{"compound": "zinc-blende ZnS", "space_group": "F-43m", "system": "interstitial Pd", "method": "r2SCAN with HSE06 band edges", "remark": "a lower state may be missing; a further charge may be stable; a charge may not be stable", "highest thermodynamically stable charge state [e]": 2}